Computed values

Within HSE06, Cs2NaRhF6 in Fm-3m is found to have a calculated bandgap energy of 4.44 eV.